{"formula": "low-density amorphous InGaZnO₄ (5.24 g/cm³)", "case": "H atom (neighbours Zn at 1.77 Å (which has 4 O), In at 2.38 Å (5 O); nearest O at 2.29 and 2.43 Å) with the most spin in its sphere at interstitial H (charge 0; as H on metal; nearest metals Zn at 1.8 Å, In at 2.4 Å, Zn at 2.6 Å, In at 2.7 Å and Zn at 2.8 Å)", "xc": "r²SCAN", "remark": "a learned potential made the glass; the structure isn't a minimum in HSE06; this form is never the stable one in HSE06", "¹H isotropic hyperfine coupling constant [MHz]": 823, "weakest principal hyperfine coupling to the hydrogen-1 nucleus [MHz]": 819, "¹H A-tensor principal value (middle by absolute value) [MHz]": 821, "¹H hyperfine coupling tensor principal component (largest in magnitude) [MHz]": 828}
{"formula": "amorphous indium-gallium oxide (1:5 In:Ga)", "case": "H atom (neighbours Ga at 1.63 Å (which has 3 O), In at 2.19 Å (4 O); nearest O at 2.57 and 2.79 Å) at an O vacancy holding one H (charge 0; as H on metal; the missing O was bonded to 1 In and 2 Ga; nearest metals In at 1.9 Å, Ga at 2.0 Å, Ga at 2.3 Å, Ga at 3.2 Å and Ga at 3.6 Å)", "xc": "LAK on r²SCAN geometries", "remark": "not checked against measurements; a learned potential made the glass; this form is never the stable one in HSE06", "¹H isotropic hyperfine coupling constant [MHz]": 159, "weakest principal hyperfine coupling to the hydrogen-1 nucleus [MHz]": 150, "¹H A-tensor principal value (middle by absolute value) [MHz]": 151, "¹H hyperfine coupling tensor principal component (largest in magnitude) [MHz]": 174}